Co_Al substitutional defect at the coincidence-site interface of Al3Sc(111) and N-terminated WC-structured TaN(0001), solute on the most open Al site, one per 0.87 nm², 1:4 cell match, 0° rotation, TaN strain -1.6% and -1.6% by DFT (r2SCAN) (remark: not checked against measurements; an idealized interface, with no sites tried inside the TaN) => E_seg relative to a substitutional site in bulk Al3Sc (negative if bound) -0.07 eV
W on a grain-boundary Sc site in L12 Al3Sc (Σ11 symmetric tilt, plane (113), axis [1-10]), areal solute density 1/1.11 nm⁻² by RPBE (remark: not checked against measurements) => min E_seg vs. substitutional solute in bulk Al3Sc (E_seg < 0: segregation favored) -0.80 eV
Cu substituting for Al at the coincidence interface of Al3Sc(111) with Ru(0001), one solute atom per 0.87 nm², matched at 3:13 surface cells, rotated by 16.1°, Ru strained by 2.7% and 2.7% by DFT (r2SCAN) (remark: not checked against measurements; an idealized interface, with no sites tried inside the Ru) => min E_seg vs. substitutional solute in bulk Al3Sc (E_seg < 0: segregation favored) 0.14 eV